DFT results

PBEsol on HSE06 geometries gives Si on N's site next to interstitial H in β-Si3N4 (space group P63/m) (charge +1, spin 1/2, on the N site with 3 Si at a mean 1.74 Å, about Cs symmetry, nucleus: N with 3 Si at 1.75 to 1.77 Å, 2.57 Å from the atom with the most spin, mean of 2 alike) (remark: this charge is never the stable one) a ¹⁴N Fermi contact hyperfine constant of 22.8 MHz, an axial part b of the ¹⁴N hyperfine interaction (A∥ = a_iso + 2b) of 6.03 MHz, a ¹⁴N nuclear quadrupole coupling constant of -1.68 MHz and a N↑ − N↓ in the atom's Voronoi cell of 0.121 electrons.